{"formula": "tetragonal SnMoTi2", "sg": "P4/mmm, no. 123", "xc": "r2SCAN", "mean interband ε2 from 800 to 2500 nm": 30}
{"formula": "trigonal Ni2LaBaP2", "sg": "P-3m1, no. 164", "xc": "r2SCAN", "mean interband ε2 from 800 to 2500 nm": 18}
{"formula": "monoclinic MoVY2Si2C", "sg": "Cm, no. 8", "xc": "r2SCAN", "mean interband ε2 from 800 to 2500 nm": 26}
{"formula": "hexagonal Hf4PN3", "sg": "P63/mmc, no. 194", "xc": "r2SCAN", "mean interband ε2 from 800 to 2500 nm": 59}
{"formula": "tetragonal CuPt3Ni2", "sg": "P4/mmm, no. 123", "xc": "r2SCAN", "mean interband ε2 from 800 to 2500 nm": 49}
{"formula": "orthorhombic GaPtPd3", "sg": "Pnma, no. 62", "xc": "r2SCAN", "mean interband ε2 from 800 to 2500 nm": 54}
{"formula": "tetragonal IrLaGe3", "sg": "I4mm, no. 107", "xc": "r2SCAN", "mean interband ε2 from 800 to 2500 nm": 24}
{"formula": "orthorhombic AgPt4", "sg": "Immm, no. 71", "xc": "r2SCAN", "mean interband ε2 from 800 to 2500 nm": 78}
{"formula": "hexagonal SnAuNb4B2", "sg": "P-6m2, no. 187", "xc": "r2SCAN", "mean interband ε2 from 800 to 2500 nm": 44}
{"formula": "orthorhombic Ir5NbHf6", "sg": "Cmmm, no. 65", "xc": "r2SCAN", "mean interband ε2 from 800 to 2500 nm": 37}
{"formula": "tetragonal Pd8Fe", "sg": "I4/mmm, no. 139", "xc": "r2SCAN", "mean interband ε2 from 800 to 2500 nm": 50}
{"formula": "monoclinic NbSe3", "sg": "P21/m, no. 11", "xc": "r2SCAN+rVV10", "mean interband ε2 from 800 to 2500 nm": 7.0}
{"formula": "tetragonal InAg6Mg", "sg": "P4/mmm, no. 123", "xc": "r2SCAN", "mean interband ε2 from 800 to 2500 nm": 24}
{"formula": "orthorhombic GaRuV2", "sg": "Immm, no. 71", "xc": "r2SCAN", "mean interband ε2 from 800 to 2500 nm": 41}
{"formula": "rhombohedral Cu8AgSe6", "sg": "R-3, no. 148", "xc": "r2SCAN", "mean interband ε2 from 800 to 2500 nm": 6.6}
{"formula": "orthorhombic Al2Ca", "sg": "Imma, no. 74", "xc": "r2SCAN", "mean interband ε2 from 800 to 2500 nm": 28}